Computed values

Mo(CO)6 adsorbed on a full inhibitor layer of pivalic acid (bound by tBuCOOH → C5H9O2* + ½ H2; 3.9 per nm²) on bare TiN(100) (1.78 nm² cell) was studied in r2SCAN+rVV10 (remark: its electronic state is in doubt; the reference layer relaxed to a lower form), where its nearest-neighbour distance from the molecule's O to inhibitor H equals 2.58 Å, its height of the precursor Mo atom above the topmost heavy atom of the undisturbed layer equals 3.7 Å and its net molecular charge in the adsorbed state (Bader partitioning) equals -0.02 e.
Within r2SCAN+rVV10, RuO4 adsorbed on a full inhibitor layer of (dimethylamino)dimethyl(octyl)silane (bound by SiMe2(nOct)(NMe2) + H* → SiC10H23* + C2H7N; 2.8 per nm²) on amorphous SiO<sub>2</sub> with 4.1×10¹⁴ OH/cm² (1.45 nm² supercell) (remark: one patch of a glass that a learned potential made; the slab has a lower form) is found to have a nearest-neighbour distance from the molecule's O to inhibitor H of 2.44 Å, a height of the precursor Ru atom above the topmost heavy atom of the undisturbed layer of -3.9 Å and a net molecular charge in the adsorbed state (Bader partitioning) of -0.09 e.
Within r2SCAN+rVV10, Si(NCO)4 adsorbed on a full inhibitor layer of (dimethylamino)trimethylsilane (bound by SiMe3(NMe2) → SiC5H14N* + ½ H2; 2.0 per nm²) on clean molybdenum (110) surface (1.54 nm² supercell) (remark: it binds more strongly between the inhibitors) is found to have a nearest-neighbour distance from the molecule's O to inhibitor H of 2.52 Å, a height of the precursor Si atom above the topmost heavy atom of the undisturbed layer of 1.5 Å and a net molecular charge in the adsorbed state (Bader partitioning) of -0.03 e.
Within r2SCAN+rVV10, bis(acetylacetonato)dioxomolybdenum adsorbed on a full inhibitor layer of acetic acid (bound by AcOH → C2H3O2* + ½ H2; 7.4 per nm²) on clean tungsten (110) surface (1.48 nm² supercell) is found to have a nearest-neighbour distance from the molecule's O to inhibitor H of 2.16 Å, a height of the precursor Mo atom above the topmost heavy atom of the undisturbed layer of 3.2 Å and a net molecular charge in the adsorbed state (Bader partitioning) of -0.23 e.
Tricarbonyl(trimethylenemethane)ruthenium adsorbed on a full inhibitor layer of butanethiol (bound by BuSH + OH* → C4H9S* + H2O; 5.8 per nm²) on hydroxylated (0001) surface of hexagonal La<sub>2</sub>O<sub>3</sub> with 10.0 OH groups per nm² (1.20 nm² supercell) was studied in r2SCAN+rVV10 (remark: the slab has a lower form; the surface has many forms, and lower ones may exist), where its nearest-neighbour distance from the molecule's O to inhibitor H equals 2.57 Å, its height of the precursor Ru atom above the topmost heavy atom of the undisturbed layer equals 2.9 Å and its net molecular charge in the adsorbed state (Bader partitioning) equals -0.01 e.
MoO2Cl2 adsorbed on a full inhibitor layer of butanethiol (bound by BuSH → C4H9S* + H*; 4.4 per nm²), less one molecule per cell, on clean NiSi(010) (Pnma setting, b the shortest axis) (1.13 nm² supercell) was studied in r2SCAN+rVV10 (remark: it binds more strongly between the inhibitors; the reference layer relaxed to a lower form; the slab has a lower form), where its nearest-neighbour distance from the molecule's O to inhibitor H equals 2.47 Å, its height of the precursor Mo atom above the topmost heavy atom of the undisturbed layer equals 1.5 Å and its net molecular charge in the adsorbed state (Bader partitioning) equals -0.32 e.
Within r2SCAN+rVV10, tris(tert-butoxy)(hydroxy)silane adsorbed on a full inhibitor layer of aniline (bound by aniline → C6H6N* + ½ H2; 1.9 per nm²) on clean ruthenium (0001) surface (1.57 nm² supercell) is found to have a nearest-neighbour distance from the molecule's O to inhibitor H of 2.25 Å, a nearest-neighbour distance from the molecule's H to inhibitor N of 1.74 Å, a height of the precursor Si atom above the topmost heavy atom of the undisturbed layer of 2.5 Å and a net molecular charge in the adsorbed state (Bader partitioning) of -0.08 e.